## Al<sub>3</sub>NiTa<sub>2</sub>(10-10) surface (space group P6<sub>3</sub>/mmc, hexagonal), 4.4-Å-thick slab
DFT (r2SCAN) results
average nearest-neighbor distance: 2.523 Å
geometric slab thickness excluding atomic radii: 3.033 Å
smallest interatomic separation: 2.471 Å

## In<sub>2</sub>Ti<sub>6</sub>N(10-10) surface (space group P-3m1, trigonal), 5.1-Å-thick slab
DFT (r2SCAN) results
average nearest-neighbor distance: 2.249 Å
geometric slab thickness excluding atomic radii: 3.449 Å
smallest interatomic separation: 2.001 Å

## AlZn<sub>2</sub>Au<sub>2</sub>(110) surface (space group Cmc2<sub>1</sub>, orthorhombic), 12.5-Å-thick slab
DFT (PBEsol) results
average nearest-neighbor distance: 2.572 Å
geometric slab thickness excluding atomic radii: 10.71 Å
smallest interatomic separation: 2.500 Å

## Cu<sub>5</sub>Mo(110) surface (space group P4/mmm, tetragonal), 3.6-Å-thick slab
DFT (r2SCAN) results
average nearest-neighbor distance: 2.439 Å
geometric slab thickness excluding atomic radii: 1.737 Å
smallest interatomic separation: 2.403 Å

## Pt<sub>5</sub>Ti(100) surface (space group Cmmm, orthorhombic), 7.7-Å-thick slab
DFT (r2SCAN) results
average nearest-neighbor distance: 2.641 Å
geometric slab thickness excluding atomic radii: 5.718 Å
smallest interatomic separation: 2.600 Å

## PdIrRu(11-20) surface (space group P3m1, trigonal), 8.1-Å-thick slab
DFT (r2SCAN) results
average nearest-neighbor distance: 2.600 Å
geometric slab thickness excluding atomic radii: 6.947 Å
smallest interatomic separation: 2.518 Å

## ZrHgS2 (space group C2/c), (100) surface, 15.5 Å film
DFT (PBEsol) results
average nearest-neighbor distance: 2.608 Å
geometric slab thickness excluding atomic radii: 14.64 Å
smallest interatomic separation: 2.429 Å

## YSiO (space group R-3m), (11-20) surface, 5.6 Å film
DFT (r2SCAN) results
average nearest-neighbor distance: 2.202 Å
geometric slab thickness excluding atomic radii: 3.847 Å
smallest interatomic separation: 2.140 Å

## Cu<sub>2</sub>TlKCl<sub>4</sub>(010) surface (space group I222, orthorhombic), 7.4-Å-thick slab
DFT (r2SCAN) results
average nearest-neighbor distance: 2.366 Å
geometric slab thickness excluding atomic radii: 6.512 Å
smallest interatomic separation: 2.105 Å

## In<sub>3</sub>Y<sub>4</sub>Mg(100) surface (space group I4/mmm, tetragonal), 5.2-Å-thick slab
DFT (r2SCAN) results
average nearest-neighbor distance: 3.195 Å
geometric slab thickness excluding atomic radii: 3.012 Å
smallest interatomic separation: 3.132 Å

## CoTi(010) surface (space group Pnma, orthorhombic), 12.2-Å-thick slab
DFT (r2SCAN) results
average nearest-neighbor distance: 2.360 Å
geometric slab thickness excluding atomic radii: 10.17 Å
smallest interatomic separation: 2.312 Å

## Hg5Se2Te3 (space group I-4m2), (100) surface, 4.5 Å film
DFT (r2SCAN) results
average nearest-neighbor distance: 2.676 Å
geometric slab thickness excluding atomic radii: 3.044 Å
smallest interatomic separation: 2.593 Å

## AlRu<sub>4</sub>Ta<sub>2</sub>Ti(11-20) surface (space group R-3m, rhombohedral), 8.7-Å-thick slab
DFT (r2SCAN) results
average nearest-neighbor distance: 2.587 Å
geometric slab thickness excluding atomic radii: 6.738 Å
smallest interatomic separation: 2.516 Å

## CoLa<sub>2</sub>Si(11-20) surface (space group R3m, rhombohedral), 6.1-Å-thick slab
DFT (r2SCAN) results
average nearest-neighbor distance: 2.536 Å
geometric slab thickness excluding atomic radii: 4.292 Å
smallest interatomic separation: 2.210 Å

## MgNi2P2 (space group I4/mmm), (100) surface, 11.5 Å film
DFT (r2SCAN) results
average nearest-neighbor distance: 2.298 Å
geometric slab thickness excluding atomic radii: 9.797 Å
smallest interatomic separation: 2.153 Å

## Ga<sub>2</sub>Zn<sub>5</sub>La(010) surface (space group Immm, orthorhombic), 14.1-Å-thick slab
DFT (r2SCAN) results
average nearest-neighbor distance: 2.601 Å
geometric slab thickness excluding atomic radii: 13.00 Å
smallest interatomic separation: 2.456 Å

## Al<sub>5</sub>GaCo<sub>6</sub>(010) surface (space group Cmmm, orthorhombic), 18.0-Å-thick slab
DFT (r2SCAN) results
average nearest-neighbor distance: 2.420 Å
geometric slab thickness excluding atomic radii: 16.27 Å
smallest interatomic separation: 2.366 Å

## Al<sub>2</sub>Mo<sub>4</sub>WTa(11-20) surface (space group R-3m, rhombohedral), 11.1-Å-thick slab
DFT (r2SCAN) results
average nearest-neighbor distance: 2.667 Å
geometric slab thickness excluding atomic radii: 9.038 Å
smallest interatomic separation: 2.569 Å

## In<sub>3</sub>Zr<sub>2</sub>Sc(100) surface (space group Cmmm, orthorhombic), 6.6-Å-thick slab
DFT (r2SCAN) results
average nearest-neighbor distance: 3.104 Å
geometric slab thickness excluding atomic radii: 4.667 Å
smallest interatomic separation: 3.081 Å

## PdPt<sub>2</sub>La<sub>3</sub>Mg<sub>3</sub>(10-10) surface (space group P-62m, hexagonal), 19.8-Å-thick slab
DFT (r2SCAN) results
average nearest-neighbor distance: 2.871 Å
geometric slab thickness excluding atomic radii: 18.73 Å
smallest interatomic separation: 2.695 Å

## TaRu6Ga5 (space group Cmmm), (010) surface, 19.2 Å film
DFT (r2SCAN) results
average nearest-neighbor distance: 2.589 Å
geometric slab thickness excluding atomic radii: 17.14 Å
smallest interatomic separation: 2.559 Å

## BiSnAg(10-11) surface (space group R-3m, rhombohedral), 11.5-Å-thick slab
DFT (r2SCAN) results
average nearest-neighbor distance: 2.875 Å
geometric slab thickness excluding atomic radii: 9.945 Å
smallest interatomic separation: 2.789 Å

## ZnSnCdO<sub>3</sub>(010) surface (space group P2<sub>1</sub>/m, monoclinic), 4.4-Å-thick slab
hybrid DFT (HSE06) results
average nearest-neighbor distance: 1.987 Å
geometric slab thickness excluding atomic radii: 2.535 Å
smallest interatomic separation: 1.917 Å

## Zn<sub>2</sub>SrAs<sub>2</sub>(101) surface (space group I4/mmm, tetragonal), 11.5-Å-thick slab
hybrid DFT (HSE06) results
average nearest-neighbor distance: 2.647 Å
geometric slab thickness excluding atomic radii: 10.65 Å
smallest interatomic separation: 2.416 Å